First-principles data

At the TASK level, ScBaLiAs₂ in I4̄m2 shows a directional harmonic mean hole mass ⟨1/mh*⟩⁻¹ of 0.704 mₑ.
At the GGA-PBEsol level, YBiO3 in R-3 (at 2 GPa) shows a total (electronic + ionic) dielectric constant of 26.6.
According to r²SCAN, WNb₃ in Fm3̄m has a V/N of 17.3 A^3/atom.
According to PBEsol+DMFT, RhMgN in P4/mmm has a largest long-lived d-shell local moment in the paramagnetic state of 0.144 μB, a largest equal-time local magnetic moment of any d shell of 1.255 μB and a QP mass enhancement of 1.167.
At the GGA-PBEsol level, MnAlF5 in Immm (+0.8% biaxial strain in the (100) plane) shows a highest spin moment of any atom of 4.291 μB, an E_strain of 1.109 meV per atom and an average in-plane stress (σxx + σyy)/2 (tensile > 0) of 1.788 GPa. As measured, unstrained MnAlF5 (phase not stated) has an ordered moment of 4.05 μB (for Mn, 1.2 K).
According to HSE, SnCoMnTi in F4̄3m (biaxial ε∥ = +1.5%, (001) plane) has a computed Eg of 0.89 eV.
At the r2SCAN+D3(BJ)-ATM level, ZrNb3C4 in I4/mmm shows a formation energy from the elements of -0.80 eV/atom.
At the optB88-vdW level, AlAu in P4/nmm shows a mean density of states in a window of roughly ±0.4 eV centred on EF of 0.281 states/eV per atom.